DFT results

DFT-r2SCAN run on In2LuMgPd4 (space group R-3m) finished: cell parameter a = 4.649 Å, cell length c = 22.61 Å, theoretical density = 10.06 g/cc, avg. NN distance rNN = 2.774 Å, shortest Pd–X distance (X in the first shell) = 2.758 Å, longest Pd–X distance (X = first-shell neighbor) = 3.359 Å
SCAN0 run on C16H12N8S2 (space group P-1) finished: calculated Eg^dir = 3.771 eV
mBEEF run on CuNb2 (space group P6_3/mmc) finished: average DOS within approximately ±0.2 eV of the Fermi level = 0.857 states/eV per atom
PET-OMat-S (machine-learned potential) run on Ge3STe2 (space group Cm) (remark: without LO-TO splitting) finished: highest Γ-point phonon frequency = 228 cm-1
RPA@PBEsol run on TiIrCoPt (space group F-43m) (remark: doubtful: it includes the strain energy of another functional's geometry) finished: formation energy from the elements = -0.3 eV atom⁻¹
DFT-r2SCAN run on Cr3Ge (space group Fm-3m), +1% biaxial strain in (111), no Poisson relaxation finished: average DOS within approximately ±0.2 eV of the Fermi level = 0.630 states/eV per atom, average electron speed at the Fermi level = 2.405 10⁵ m/s, spin polarization near EF = -91.08 %, maximum site-projected spin moment = 2.951 μB, orbital contribution to the magnetic moment of the most magnetic element = -0.004 μB, E_strain = 2.147 meV per atom
DFT (LDA) run on hexagonal Sb2Te (space group P-3m1), +3% shear deformation between [11-20] and [1-100] finished: average DOS within approximately ±0.2 eV of the Fermi level = 0.075 states/eV per atom
DFT-PBEsol run on LaLuO3 (lanthanum lutetium oxide) (space group P3m1), biaxially strained by +0.8% in the (11-20) plane finished: atomic volume = 14 Å^3/atom